compound  space group  functional  plasma frequency [eV]  rms band velocity at the Fermi level [×10⁵ m/s]  product of resistivity and mean free path [×10⁻¹⁶ Ω m²]  minimum plasma energy ħω_p [eV]  max. plasma freq. [eV]  resistivity scaling figure of merit ρλ for the best axis [×10⁻¹⁶ Ω m²]
Ge2Pt3Rh  Pmc21  r2SCAN  3.15  4.81  25.6  2.45  3.79  18.7